r²SCAN predicts that CrCo<sub>2</sub>Rh in I-4m2, #119 has a mean atomic volume of 12 Å³ per atom.

r²SCAN predicts that rhombohedral PrZnPO has a V<sub>zz</sub>(O) of -1.13 ×10²¹ V/m², an EFG asymmetry parameter η at the O site of 0.00, a magnitude of e²qQ/h at the O site of 0.702 MHz and a maximum oxygen nuclear quadrupole resonance (NQR) frequency of 0.211 MHz.